Computed values

With RPBE at r2SCAN's lattice, we obtain for the nitrogen–nitrogen complex (N$_\text{O}$–N$_\text{O}$) in ferroelectric orthorhombic hafnium(IV) oxide (charge +3, at a 3-fold site of O and a 4-fold site of O, C1 symmetry) a length of the defect's N-N bond of 1.187 Å. Calculations on a surface N atom (bonded to N and 2 Si; 3.3 Å below the adsorbate-free surface's top heavy atom) beside adsorbed atomic O on a-Si$_{3}$N$_{4}$ with 4.3 F/nm² and 4.3 NH/nm² (coverage 0.86 per nm²) with r2SCAN+rVV10 (remark: one small patch, and a learned potential made the glass; the surface is metastable, as it has a lower form; a bond of the surface opens) yield a bond length d(N-N) of 1.45 Å, a shortest N–Si bond of 1.73 Å and a length of the longest nitrogen–silicon bond of 1.76 Å.